[GGA-PBEsol] IrPt3Sn8 (Pm-3m, No. 221): elastic-constant Debye temperature TD = 204.3 K
[r2SCAN+rVV10] KCoTe2 (R3m) (remark: doubtful): hole effective mass mh* harmonically averaged over directions = 0.553 m_0